DFT results

Calculations on tetragonal AuKTe2 [P4/mbm, No. 127] with DD-RSH-CAM yield a computed widest gap in the density of states around EF of 1.238 eV and a computed ε(lowest unoccupied) − ε(highest occupied) of 1.238 eV. With HSE, we obtain for Ni on the Si site (NiSi) (site 3 of 3) in 6H-CSi [P63mc, No. 186] (1-in-24 replacement) (remark: doubtful: a hybrid seldom loses a moment, so this one has probably kept a false state from its start) a computed widest gap in the density of states around EF of 0.820 eV, a net magnetic moment of the simulation cell (spin only) of 0.000 μ_B and a maximum local spin moment of 0.002 μ_B. When undoped CSi (6H, P63mc) is measured, the band gap is 3.03 eV (0 K, indirect).